DFT results

Compound; Symmetry; System; Method; Remark; Result
triclinic Na₄In₄As₃P; P1; -; r²SCAN; -; calculated energy gap 0.6 eV
K2SiH6; Fm-3m; -; r2SCAN+D3(BJ); -; ΔH_f -0.3 eV/atom
La4Rh4InGa; C2/m; -; optPBE-vdW; -; average DOS within approximately ±0.2 eV of the Fermi level 0.841 states/eV per atom
monoclinic In₂Ga₂SnO₈; C2/m; -; r²SCAN; doubtful; hole conductivity effective mass (directional harmonic mean) 0.893 m_0
cubic TiCo₄Pt; F-43m; (111)-plane biaxial strain: -1%; PBEsol; -; average volume per atom 12 Å³/atom
monoclinic aluminum niobate; -; uniaxial [010] strain of -1.6%; r²SCAN; doubtful; electron band mass 1.38 m_0
tetragonal In₂GaAl₂Sb₅; I-4m2; -; mBEEF; -; calculated energy gap 0.6 eV
orthorhombic YGe₃; Cmcm; (100)-plane biaxial strain: +1%; r²SCAN; -; "average DOS within approximately ±0.2 eV of the Fermi level 0.291 states/eV per atom; ΔE vs. the undeformed cell 2.027 meV per atom; average in-plane normal stress (+ tensile, − compressive) 1.579 GPa"
hexagonal Y₃Au₂Cu₃; P-62m; -; SG4; -; ΔH_f -0.4 eV/atom
trigonal Ba₃MnSb₂O₆; P-3m1; under 3 GPa; PET-OMat-S (machine-learned potential); -; average volume per atom 18 Å³/atom
PdSi; Pm-3m; -; HSE06; -; "average DOS within approximately ±0.2 eV of the Fermi level 0.281 states/eV per atom; average Fermi velocity 10.62 10⁵ m/s; relative total energy (Pnma phase taken as zero) 306.3 meV per atom"
monoclinic Mo₃S₃SeTe₂; Cm; -; LDA; -; calculated energy gap 0.6 eV
LaKSeTe; R3m; -; PBEsol; -; static dielectric constant κ 13
monoclinic Sc₃CoRh₂Pt₆; C2/m; (001)-plane biaxial strain: -1.2%; r²SCAN; -; "longest Rh–neighbour distance in the first coordination sphere 2.853 Å; strain perpendicular to the (001) plane 0.774 %"
hexagonal CsPbGeO₃F; P-6m2; -; PBEsol; doubtful; electron band mass 0.70 m_0
orthorhombic MgSc₂O₄; Cmce; -; HSEsol; -; calculated minimum direct band gap 5.137 eV
hexagonal PtAg₁₅; P-6m2; -; optB88-vdW; doubtful: it includes the strain energy of another functional's geometry; ΔH_f 0.0 eV/atom
SmFe2C2; I4/mmm; -; optPBE-vdW; -; calculated energy gap 0.0 eV
cubic Hf₄GaS₈; F-43m; in the unit cell of Ti₄GaS₈; HSE06; -; calculated energy gap 0.0 eV
triclinic C₅H₆N₂O₄; P-1; -; HSE06+D3; -; longest C–neighbour distance in the first coordination sphere 1.312 Å
rhombohedral Sr₂AsBr; R-3m; -; LDA; -; "hole conductivity effective mass (directional harmonic mean) 0.525 m_0; G_Hill 21.92 GPa; E_VRH 55.20 GPa; second-order elastic constant C11 73.01 GPa; second-order elastic constant C12 22.31 GPa"
tetragonal Sc₃HfZn₄; P4/mmm; -; PBEsol; without LO-TO splitting; highest Γ-point phonon frequency 215 cm^-1
VMnIrRh; Pmmm; +4.5% biaxial strain in the (001) plane, other dimensions held; v2-sregTM; doubtful; net magnetic moment μ 0.4 μB per atom
Zr2Co2Sn; P4/mbm; -; MACE-MPA-0 (machine-learned potential); -; bulk modulus B 136 GPa